- H₂ adsorbed on the clean Mo(110) surface, associative (non-dissociative) adsorption at 0.89 nm⁻²: RPBE (remark: at best metastable, as a reacted form is lower in r2SCAN+rVV10) shortest bond from adsorbate H to surface Mo 1.92 Å